DFT results

scalar-relativistic ωB97M-V run on free pair of neutral beryllium and carbon atoms, lowest electronic state found, head-on collision, by centre-of-mass energy (remark: not checked against measurements) finished: minimum interatomic separation R_min in a collision at 1000 eV = 0.1583 Å, minimum interatomic separation R_min in a collision at 3000 eV = 0.0754 Å
rev-vdW-DF2//r2SCAN+rVV10 run on non-crystalline Al2O3 with 7.2 F atoms per square nanometre, reaction Al* + 3 F* + Ga(NMe2)3(g) → Al vacancy + AlF2(NMe2)(g) + GaF(NMe2)2(g) at a top Al atom (originally bonded to 2 O and 2 F), 1.11 nm² cell (remark: r2SCAN+rVV10 missed its lab check on which materials etch; one patch of a glass that a learned potential made; the surface is metastable, as it has a lower form) finished: ΔE_rxn per atom removed (overall reaction) = 2.91 eV
LAK on r2SCAN geometries run on 3C-SiC (space group F-43m) doped with 3.0×10²¹ cm⁻³ P occupying 6.25% of the C sites, periodic array of neutral dopants, at the undoped r2SCAN lattice, no spin-orbit coupling (remark: not checked against measurements; the Fermi level is uncertain) finished: Fermi level position above the CBM = 0.836 eV
scalar-relativistic r2SCAN run on free pair of neutral nitrogen and scandium atoms, lowest electronic state found, head-on collision, by centre-of-mass energy (remark: not checked against measurements) finished: minimum interatomic separation R_min in a collision at 3000 eV = 0.2089 Å
transition-state theory on ωB97M(2)//PBE0-D3(BJ) run on gas-phase reaction Se(NHtBu)2 → Se(NH2)(NHtBu) + Me2C=CH2 (remark: not checked against measurements) finished: log10 k∞ (s⁻¹) at 200 °C = -18.1, log10 k∞ (s⁻¹) at 300 °C = -12.6, log10 k∞ (s⁻¹) at 400 °C = -8.6
HISS run on monoclinic HfO2 in P21/c, Rh on Hf's site, net spin 1 μB at charge -2 and 0 μB at charge -3, in a metastable form at charge -2 (remark: such values missed their lab check) finished: photon energy of vertical emission on electron capture at charge -2, if radiative = 0.58 eV, vertical defect-to-conduction-band transition energy, initial charge -3 = 2.57 eV
ωB97M(2)//PBE0-D3(BJ) run on the gas-phase reaction VEt4 + H2O → VEt3(OH) + C2H6 (remark: not checked against measurements) finished: molar enthalpy of reaction, Δ_rH_m, at 298 K = -159.4 kJ/mol
PBEsol run on magnesium- and silicon-codoped wurtzite GaN, with 25% and 25% of cation sites occupied, respectively, stress-free, one quasi-random Ga24Mg12Si12N48 cell, single domain (remark: not checked against measurements) finished: C11 = 313 GPa, C12 = 121 GPa, C13 = 96 GPa, C33 = 326 GPa, C44 = 89 GPa